First-principles data

According to r²SCAN+U, cubic RbMnCl3 has a net magnetic moment of 0.0 μB per atom.
According to HSE06, NaTaO3 in Cmcm has a net magnetic moment of 0.0 μB per atom.
According to r²SCAN, NeTl2Ca3O4 in P-3m1 has a net magnetic moment of 0.0 μB per atom.
At the r²SCAN level, orthorhombic MoNiBe in Cmcm shows a net magnetic moment of 0.0 μB per atom.
According to HSE06, BaZnOTe in P3m1 has a net magnetic moment of 0.0 μB per atom.
According to r²SCAN+rVV10, trigonal Ba2SrBr6 in P-3 has a net magnetic moment of 0.0 μB per atom.
According to r²SCAN, cubic MgTiNi4 in F-43m has a net magnetic moment of 0.0 μB per atom.
According to r²SCAN, LuAu3 in Pmmn has a net magnetic moment of 0.0 μB per atom.
According to r²SCAN, V5Mn4Sn in P4/mmm has a net magnetic moment of 0.1 μB per atom.
At the LDA level, hexagonal LiBC in P-6m2 shows a net magnetic moment of 0.0 μB per atom.
According to r²SCAN, orthorhombic CsLiThSe3 in Cmcm has a net magnetic moment of 0.0 μB per atom.
According to r²SCAN, orthorhombic ThMnCo2Ni2 in Cmmm has a net magnetic moment of 1.1 μB per atom.